Simulation summary

SiH (#164), 2D slab, N = 5 layers; r2SCAN+D3(BJ); distance between the outermost atomic planes 23.43 angstrom
Si₃Ge(0 1 0) slab (#9), H-terminated 13.4 Å slab; GGA-PBEsol; γ (relative to bulk and molecular H₂) 0.198 J/m²
CdHg₅Te₆ (#157), neutral Cd on the Te site (Cd_Te) (site 2 of 3), supercell size: 36 atoms, reference: pure elements; PET-OMAD-S (machine-learned potential); E_f 1.48 eV
YSc4InN6 (Cm), Hf substituting for Sc (site 3 of 4), 1 in 8; DFT-LDA (remark: doubtful: it includes the strain energy of another functional's geometry); ΔE_sub -0.33 eV
AgCuAl (#12); GGA-PBEsol; cell volume per atom 14.5 Å³ per atom
cadmium tin phosphide(112̄0) slab (#156), slab thickness = 8.3 Å; GGA-PBEsol; average nearest-neighbour interatomic distance 2.473 angstrom; film thickness measured between the outermost atomic centers 7.110 angstrom; closest atom–atom distance 2.396 angstrom
hcp technetium(0001) slab (#194), slab thickness = 13.2 Å; GGA-PBEsol; density of electronic states g(E) within roughly 0.2 eV on either side of the Fermi level 0.792 states/eV per atom
Ni2AlO4 (I41/amd), Fe substituting for Ni, 1 in 8; HSE (remark: not the ground state); total spin moment ms of the cell 3.968 Bohr magnetons; maximum atom-resolved spin moment 4.054 Bohr magnetons